Simulation summary

Q: What does optB88-vdW give for Pt2SeS3 [P-3m1, No. 164] (remark: doubtful: it includes the strain energy of another functional's geometry)?
A: The alloy formation enthalpy from the P-3m1 parent compounds PtS2 and PtSe2 is 3.127 meV atom⁻¹.